| compound | space group | case | functional | remark | result |
|---|---|---|---|---|---|
| MgZn7Se8 | F-43m | Y on Mg's site, an ordered alloy | hybrid DFT (HSE06) | - | distance from the Y atom to its nearest neighbour, Se (charge +1) 2.67 Å; displacement of the Y atom from the lattice site (charge +1) 0.04 Å |
| amorphous Ga2O3 | - | Ga atom (bonded to 4 O; to 5 O without the defect; 2.21 Å from the defect) at an O vacancy (charge +2; the missing O was bonded to 3 Ga; nearest metals Ga at 2.1 Å, Ga at 2.2 Å, Ga at 3.0 Å, Ga at 3.1 Å and Ga at 3.3 Å) | HSE06 on r2SCAN geometries | such values missed their lab check; a learned potential made the glass | quadrupole coupling C_Q of ⁷¹Ga 19.0 MHz |
| ordered Mg0.5Zn0.5Se | P-4m2, no. 115 | substitutional Sr impurity at the Mg site, an ordered alloy | r2SCAN+rVV10 with HSE06 band edges + a polaron self-interaction correction | such peaks were too low in GaN | emission peak if radiative (electron capture at charge +1) 2.23 eV |
| regular C-C bond with added H and OH near the interface of SiO2 on the polar faces of 4H-SiC (model 4) | - | 1.1 Å into the 4H-SiC from interface 1, the Si face, (0001), of 4H-SiC against SiO2 | HISS | one site in one model; a lower structure may be missing; not checked against measurements | binding energy (positive if bound) relative to a free H atom and a free OH radical (charge 0 before and after) 3.21 eV |
| Q³ α-cristobalite SiO2(101) surface (4.9 SiOH nm⁻²) | - | band of the O-H stretch of OH bonded to Si (one mode per cell) at the reacting site before the step O-MoOCl3* + H2O → O-MoOCl2(OH)* + HCl (earlier: MoOCl4 binds at O-H and loses Cl as HCl), 1.6 nm² cell | rev-vdW-DF2 | such values missed their lab check in r2SCAN+rVV10 | harmonic wavenumber 3677 cm-1 |
| the reaction Zr(MeCp)2(CH3)* → Zr(MeCp)2* + CH3* on Si-terminated ZrSi2(021) (axes c < a < b) | - | - | harmonic transition-state theory on optB88-vdW//rev-vdW-DF2 | the same calculation in rev-vdW-DF2 missed its lab check on barriers; the barrier may be too low, as DFT didn't follow the whole path | log10 of the forward rate constant in s⁻¹ (200 °C) 8.4; log10 of the forward rate constant in s⁻¹ (300 °C) 9.3; log10 of the forward rate constant in s⁻¹ (400 °C) 9.9; log10 of the backward rate constant in s⁻¹ (300 °C, per site at unit coverages) -1.6 |
| step CH3CH2OH* → CH3CHOH* + H* on hfac-precovered Rh(111) (1.3 hfac/nm²) | - | 1.57 nm² cell, hfac: hexafluoroacetylacetonate | harmonic transition-state theory on RPBE//rev-vdW-DF2 | - | log10 of the forward rate constant in s⁻¹ (200 °C) 5.6; log10 of the forward rate constant in s⁻¹ (300 °C) 6.8; log10 of the forward rate constant in s⁻¹ (400 °C) 7.7; log10 of the backward rate constant in s⁻¹ (300 °C, per site at unit coverages) 7.6 |
| bare Ru(0001) surface | - | N atom (bonded to C and Mo, and to Ru of the surface) of intact adsorbed Mo(NtBu)2(NMe2)2, coverage 0.63 per nm² | PBEsol ΔSCF on r2SCAN+rVV10 geometries | not checked against measurements; partly dissociated, with a bond stretched by over 18% | core-level N 1s binding-energy shift (relative to N bonded to C and Mo in gaseous Mo(NtBu)2(NMe2)2, after adding the adsorbate-free surface's work function) 0.19 eV |
| Ge(100)-(2×1), OH + H on every dimer, non-alternating (all OH on the same side of the dimer row) | - | reaction O-H* + Si2Cl6 → O-Si(SiCl3)Cl2* + HCl (first ligand exchange; SiCl3 = trichlorosilyl), 1.28 nm² cell | transition-state theory on RPBE//r2SCAN+rVV10 | r2SCAN+rVV10 missed its lab check on barriers; a barrierless path may exist; a lower path may exist; this method's largest rise lies between other states | log10 of the rate of crossing the barrier in s⁻¹ (from the gas at 1 Torr, per free site, 100 °C) -10.7; log10 of the rate of crossing the barrier in s⁻¹ (from the gas at 1 Torr, per free site, 200 °C) -8.6; log10 of the rate of crossing the barrier in s⁻¹ (from the gas at 1 Torr, per free site, 300 °C) -7.2; log10 of the rate of crossing the barrier in s⁻¹ (from the gas at 1 Torr, per free site, 400 °C) -6.1 |
| SiH4 adsorbed on Si-terminated MnP-type RhSi(011) (axes b < a < c) precovered with 12.6 Si per nm² | - | 1.58 nm² cell | optB88-vdW//rev-vdW-DF2 | the same calculation in rev-vdW-DF2 missed its lab check on clean surfaces; the search may have missed a lower arrangement of the layer | adsorption energy (negative if bound) -0.32 eV |
| SiH(NMe2)3 adsorbed on bare TiN(111), ending in Ti | - | coverage 1.08 per nm², intact | r2SCAN+rVV10 | the slab's magnetism is unchecked; the slab's magnetism is probably much exaggerated; at best metastable, as a reacted form is lower in r2SCAN+rVV10 | shortest bond from adsorbate N to surface Ti 2.24 Å; largest change in Si-N bond length on adsorption 0.172 Å; largest change in Si-H bond length on adsorption 0.050 Å; largest change in C-N bond length on adsorption 0.032 Å |
| cobalt at the coincidence-lattice interface of iridium (111) with the oxygen-terminated (0001) face of α-quartz SiO2 | - | one solute atom per 0.83 nm², matched at 13:4 surface cells, rotated by 13.9°, SiO2 strained by -0.4% and -0.4% | RPBE | not checked against measurements; an idealized interface, with no sites tried inside the SiO2; the partner has distorted | segregation energy from a substitutional site in bulk Ir (negative if bound) (most stable site) -0.23 eV |
| bare anatase TiO2(101) | - | surface O atom (bonded to 2 Ti, and to Zr of the adsorbate; level with the adsorbate-free surface's top heavy atom; one of 2 alike) beside intact adsorbed ZrCl4, coverage 0.86 per nm² | r2SCAN on r2SCAN+rVV10 geometries | - | Bader charge of O (ground state) -1.20 e; Bader charge of O (with the core hole, counting its charge) -0.77 e |
| gaseous Hf(OMe)4 | - | name: tetramethoxohafnium | binary-encounter-Bethe (BEB) theory on G0W0 levels//ωB97X-D3(BJ) | not checked against measurements | total electron-impact ionization cross section at 10 eV 0.00260 Å²; total electron-impact ionization cross section at 12 eV 1.03 Å²; total electron-impact ionization cross section at 15 eV 3.08 Å²; total electron-impact ionization cross section at 20 eV 8.24 Å²; total electron-impact ionization cross section at 30 eV 15.7 Å²; total electron-impact ionization cross section at 50 eV 22.3 Å² |
| (001)-oriented monoclinic HfO2 between (001)-oriented Ti3AlC electrodes | - | O atom (bonded to 1 Ti at 1.99 Å and 2 Hf at 2.00 to 2.21 Å; 3.2 Å from the defect's centre; 1.9 Å into the monoclinic HfO2(001) from the electrode's outer plane) at C on O's site (1.5 Å outside the electrode's outer plane) in a stack | PBEsol ΔSCF on r2SCAN geometries | atoms' shifts narrowly missed their lab check; one small model of the interface; atoms move off their sites; the stack's own moments are left out | core-level O 1s binding-energy shift (relative to the same atom without the defect) -0.32 eV; initial-state part of the O 1s shift (relative to the same atom without the defect) -0.29 eV; final-state (screening) part of the O 1s shift (relative to the same atom without the defect) -0.03 eV |
| zinc blende GaAs | F-43m, no. 216 | substitutional Si impurity at the As site neighboring a substitutional Se impurity at the As site, charge 0, Cs symmetry, local vibrational mode: the highest of 3 | DFT (r2SCAN) | - | share of the mode's kinetic energy (on the defect's Si) 0.79; share of the mode's kinetic energy (on a Ga 2.36 Å from the defect's Si) 0.11; share of the mode's kinetic energy (on a Ga 2.37 Å from the defect's Si, the higher in share of 2 such) 0.04; share of the mode's kinetic energy (on a Ga 2.37 Å from the defect's Si, the lower in share of 2 such) 0.04; angle of the motion from a ⟨100⟩ direction (for the defect's Si) 18 degrees |
| AlSb | F-43m, no. 216 | substitutional Hf impurity at the Al site, charge +1, no free-carrier scattering, 1e20 defects/cm³ | PBEsol (partly with r2SCAN force constants) + T-matrix and Boltzmann transport | the same calculation in r2SCAN missed its lab check on dopants that give free carriers; the defect's scattering is probably a little low | lattice thermal conductivity at 300 K (with only the defect's force-constant change) 18.9 W/(m K) |
| clean InAs(110) | - | N atom (in C2H6N; bonded to 2 C, and to In of the surface) of the adsorbed product of the step SiMe3(NMe2) → SiMe3* + NMe2*, coverage 0.64 per nm² | PBEsol ΔSCF on r2SCAN+rVV10 geometries | not checked against measurements; the product may have lower forms | core-level N 1s binding-energy shift (relative to N bonded to 2 C and Si in gaseous SiMe3(NMe2)) -2.12 eV |
| Si(100)-(2×1), with one H on each dimer atom | - | etch step (*Si)SiI3 + I2(g) → *SiI + SiI4(g) (I2 breaking the last Si-Si back bond; once the site has reacted with 2 HI), 1.18 nm² cell | RPBE//r2SCAN+rVV10 | not checked against measurements; may include the relief of strain in an etched pit | reaction energy (from the separated reactants to the separated products) -2.16 eV |
| O dangling bond (backed by one Ge) with F in place of the O near the interface of GeO2 on Ge(001) | - | 5.0 Å into the amorphous GeO2 from interface 2 | HISS | one site in one model; shallow levels aren't counted | stable charge across the gap of Ge 0.00 e |
| Al2O3 (amorphous) contacted on both sides by TiN(001) | - | O vacancy (2.2 Å into the amorphous Al2O3 from the electrode's outer plane; nearest its centre are Al at 1.6 Å, Al at 1.9 Å and Al at 2.0 Å) in a stack | PBEsol on r2SCAN geometries | atoms' shifts narrowly missed their lab check; one small model of the interface; the stack has a lower, rebuilt form | initial-state Al 2p binding-energy shift caused by the defect (one atom 1.6 Å from the defect's centre) -0.07 eV; initial-state Al 2p binding-energy shift caused by the defect (one atom 1.9 Å from the defect's centre) -0.02 eV; initial-state Al 2p binding-energy shift caused by the defect (one atom 2.0 Å from the defect's centre) 0.01 eV; initial-state Ti 2p binding-energy shift caused by the defect (one atom 2.2 Å from the defect's centre) -0.07 eV; initial-state O 1s binding-energy shift caused by the defect (one atom 2.4 Å from the defect's centre) 0.26 eV; initial-state O 1s binding-energy shift caused by the defect (one atom 2.6 Å from the defect's centre) 0.06 eV |
| TaN | P-62m, no. 189 | substitutional Re impurity at the Ta site, the lowest of the inequivalent sites | PBEsol on r2SCAN geometries | not checked against measurements; may not be converged with the cell's size | solution energy (against bulk Re and bulk Ta) 3.19 eV |
| Si3N4/Al0.25Ga0.75N system (polar Al0.25Ga0.75N orientations) | - | Si atom (bonded to 4 N at 1.68 to 1.88 Å; 2.4 Å from the defect's centre; 4.4 Å into the amorphous Si3N4 from the interface at the N face (000-1) of Al0.25Ga0.75N) at an N vacancy (charge +3; 5.3 Å into the amorphous Si3N4 from the interface at the N face (000-1) of Al0.25Ga0.75N) in a stack | HSE06 ΔSCF | atoms' shifts narrowly missed their lab check; one small model of the interface; includes a wider rearrangement of the stack; atoms move off their sites; the frozen core made Si's shifts 12% too large in test molecules | core-level Si 2p binding-energy shift (relative to the mean line inside the amorphous Si3N4 without the defect) 0.90 eV |
| clean GaN(10-10) | - | surface N atom (bonded to 3 Ga, and to Ru of the adsorbate; 0.1 Å below the adsorbate-free surface's top heavy atom) beside reacted RuO4 (split into O3Ru (on Ga and N) and O (on Ga)), coverage 1.01 per nm² | r2SCAN+rVV10 | other products may be lower | shortest bond length N-Ga 1.91 Å; longest bond length N-Ga 1.94 Å; bond length N-Ru (to the adsorbate) 2.13 Å |
| zinc-blende InP | F-43m | P on In's site next to P on In's site, charge +2 | DFT (r2SCAN) | - | Bader charge of P (one atom 0.9 Å from the defect's centre) -0.38 e; Bader charge of P (mean over 2 atoms 2.3 Å from the defect's centre) 0.05 e; Bader charge of P (mean over 4 atoms 3.2 Å from the defect's centre) -0.56 e; Bader charge of In (mean over 2 atoms 3.3 Å from the defect's centre) 0.81 e; Bader charge of In (one atom 3.4 Å from the defect's centre) 0.83 e; Bader charge of P (one atom 4.3 Å from the defect's centre) -0.56 e |
| baddeleyite-type HfO2 | - | substitutional Ta impurity at the Hf site neighboring a substitutional Sc impurity at the Hf site, charge +1, spin 1/2, about C1 symmetry, nucleus: Sc with 7 O at 2.05 to 2.31 Å, part of the defect, 2.19 Å from the atom with the most spin | hybrid DFT (HSE06) | transition-metal guests' couplings missed their lab check | isotropic ⁴⁵Sc hyperfine coupling a -12.1 MHz; axial ⁴⁵Sc hyperfine coupling b (A∥ = a + 2b) -0.30 MHz |
| Sc-doped polar orthorhombic Hf0.75Zr0.25O2 (Pca2₁) with Sc on 12.5% of cation sites and charge-compensating vacancies on 3.12% of O sites | - | stress-free, one quasi-random Hf21Zr7Sc4O62 cell, uniform polarization reversal with the polar and spacer layers swapping roles | DFT (r2SCAN) | not checked against measurements | switching barrier 40.5 meV per formula unit; energy of the reversed state relative to the start, with the dopants left in place 26.1 meV per formula unit; spontaneous polarization (half the charge switched along c) 39.8 μC/cm² |
| RuO2 (100) surface | P4_2/mnm, no. 136 | rutile-type structure, 17.9 Å slab, relaxed in the 1×1 cell, cut between atomic planes 0.50 Å apart, with O outermost on both sides, for the O atom 1.79 Å below the outermost atom | DFT (r2SCAN) | - | outward displacement from the bulk site 0.04 Å; lateral displacement from the bulk site 0.04 Å; Bader charge -0.96 e; shortest O-Ru distance 1.932 Å |
| bare Ti(0001) | - | ordered monolayer of the amine C6H7N (R-NH2 → RNH2*, R = phenyl), 4.49 molecules per nm², 2 per cell | rev-vdW-DF2 | this kind of calculation missed its lab check; r2SCAN+rVV10's magnetism here may be an artefact; such tilts were far too large; not every molecule is bonded to the surface; a ring has leant over, and binds through its carbons; without spin, though the layer may be magnetic | mean tilt of the tails from the surface normal 78.5 degrees |
| Zn at the Σ3 (112) symmetric tilt boundary with a [1-10] tilt axis in fcc iridium | - | 1.38 solute atoms per nm² | DFT-PBEsol | the same calculation in r2SCAN missed its lab check | segregation energy from its most stable site in bulk Ir (negative if bound) (most stable site) -0.15 eV |
| BN | F-43m, no. 216 | substitutional Na impurity at the B site, charge +1, 3 unpaired electrons | r2SCAN + T-matrix | not checked against measurements; the defect's scattering is probably a little low; a charged defect's resonance can depend on the cell's size; leaves out scattering by the defect's spin or reorientation | lowest resonant phonon-scattering frequency (sharp or broad, from the scattering phase shifts) 5.2 THz |
| a-Si2N2O | - | reaction Si-O + H2S → Si-SH + H-O of one molecule with one Si-O bond, at one 1.63 Å bond picked for a low transition state, with the attacked Si bonded to 3 O and 1 N, and the leaving O to 2 Si at an angle of 122° to the bond | r2SCAN on r2SCAN+rVV10 geometries | the same calculation in r2SCAN+rVV10 missed its lab check on reaction energies; a learned potential made the glass; the attacked bond doesn't fully break | reaction energy (from the free gas and the empty glass, negative if favourable) 0.72 eV |